Task: estimate the DFT (r2SCAN) result for ordered Ga0.75Al0.25P [I-42m, No. 121].
Answer: optical permittivity ε_opt 8.79

Q: What does DFT (r2SCAN) give for Sc2Mo [I4/mmm, No. 139]?
A: The calculated energy gap is 0.00 eV.